Computed values

Formula & Symmetry & System & Theory & Result \\
\hline
ordered Ba$_{0.5}$Sr$_{0.5}$Ge$_{2}$P$_{2}$ & P2/m, #10 & - & vdW-DF3-opt1 & volume per atom 22.6 Å³/atom \\
CaCo$_{2}$O$_{6}$ & P$\bar{3}$1m, #162 & - & HSE12s & total magnetic moment per atom 0.44 μB/atom \\
Cd$_{7}$SeTe$_{6}$ & R3m, #160 & - & DFT (PBEsol) & θ$_{D}$ from the mean sound velocity 162.8 K \\
ordered Sr$_{2}$SeBr$_{0.5}$Cl$_{1.5}$ & Cm, #8 & at the lattice parameters of Sr$_{4}$Te$_{2}$BrCl$_{3}$ & DFT (r2SCAN) & low-frequency dielectric constant 11.2 \\